Computed values

compound & case & functional & remark & BE(S 2p3/2) relative to the Fermi edge with single-line experimental calibration [eV] \\
\hline
NH-terminated TiN(111) (1 ML of NH on the sites of the next N layer) & S atom (in CH3O3S, which has no bond to the surface; bonded to 3 O and C) of reacted MeSO3H (split into CH3O3S (with no bond to the surface) and H (on N)), adsorbate coverage of 1.08 per nm² & RPBE ΔSCF on r²SCAN+rVV10 geometries & its lab check passed, but had no case like this; an idealized termination; other products may be lower; the hole is probably overscreened in this small cell & 167.72 \\